Simulation summary

| formula | case | method | remark | result |
|---|---|---|---|---|
| m-ZrO<sub>2</sub> | complex of a Ta-for-Zr substitution and a Ca-for-Zr substitution, charge -2, spin 1/2, about C1 symmetry, nucleus: Ca with 7 O at 2.22 to 2.43 Å, part of the defect, 3.31 Å from the atom with the most spin | r2SCAN on HSE06 geometries | the isotropic part lacks core polarization | ⁴³Ca Fermi contact coupling -0.10 MHz; anisotropic ⁴³Ca hyperfine constant b (A∥ = a + 2b) -0.11 MHz |
| bare Cu(100) | ordered monolayer of the alcohol C10H5F17O (R-OH → RO* + ½ H2, R = 1H,1H,2H,2H-perfluorodecyl), 3.16 molecules per nm², 1 per cell | rev-vdW-DF2 | - | number of gauche dihedrals in the tail chains 0 per cell; mean count of surface attachment bonds 4 per molecule; average distance from the adsorbate's O to the surface Cu atoms it is bonded to 2.18 Å |